Computed values

Formula; Symmetry; Method; Magnetic moment [μB/atom]
Mn₄Na₈O₁₁; P1, No. 1; r²SCAN+U; 0.00
V4FePt5; P4/mmm; r²SCAN; 0.00